At the DFT (r2SCAN) level, Hf2V3Ga [R-3m, no. 166] shows an electrons per atom (filled shells, Ga 4p) of 2.7 and a band centre from the Fermi level (filled shells, Ga 4p) of -2.83 eV. At the DFT (r2SCAN) level, Ag5TeO4 [C2/m, no. 12] shows an electrons per atom (filled shells, O 2p) of 4.9 and a band centre from the Fermi level (filled shells, O 2p) of -4.56 eV. At the r²SCAN+rVV10 level, Au2GeTe2 [P21/c, no. 14] shows an electrons per atom (filled shells, Te 5s) of 1.8, a band centre from the valence band top (filled shells, Te 5s) of -11.63 eV, an electrons per atom (filled shells, Te 5p) of 4.3 and a band centre from the valence band top (filled shells, Te 5p) of -3.18 eV. At the DFT (r2SCAN) level, Nb3Mo3AlSn [R3] shows an electrons per atom (filled shells, Sn 5s) of 1.2, a band centre from the Fermi level (filled shells, Sn 5s) of -8.57 eV, an electrons per atom (filled shells, Sn 5p) of 2.8 and a band centre from the Fermi level (filled shells, Sn 5p) of -3.41 eV.